Simulation summary

Calculations on an isolated sheet of orthorhombic Pd<sub>2</sub>Se<sub>3</sub> (#63) (thickness of 3 layers) with TASK yield an E<sub>vac</sub> − E<sub>CBM</sub> of 4.22 eV.
Calculations on a thin (001)-oriented layer of Pt<sub>2</sub>NiCu<sub>3</sub> (thickness t ≈ 11 Å (ordered-cell indices)) with HSE06 hybrid DFT yield a theoretical band gap of 0.00 eV.
With r2SCAN meta-GGA, we obtain for the (100) surface plane of zircon-type ytterbium vanadate (3.5 Å thin film) a magnetic moment of 0.17 μB/atom.
Calculations on PdNiF6 (R-3) with BEEF-vdW yield a maximum spin magnetic moment on a single atom of 1.595 Bohr magnetons.
With HSE06 hybrid DFT, we obtain for triclinic CuSiF<sub>6</sub> (copper silicofluoride) (#2) a theoretical band gap of 4.75 eV.
With HSE06 hybrid DFT, we obtain for the (100) surface plane of Pb2HfRuO6 (I4/m) (d_slab = 8.5 Å) a maximum spin magnetic moment on a single atom of 1.305 Bohr magnetons.
With DFT (PBEsol), we obtain for Sr3RuC4 (C2/m) a min. optical phonon freq. at Γ (imag. as negative) of 78.18 cm-1.
With DFT (PBEsol), we obtain for Zn2Sn2PBi3 (C2) a N(E) within ~0.4 eV of E<sub>F</sub> of 0.119 states/eV per atom.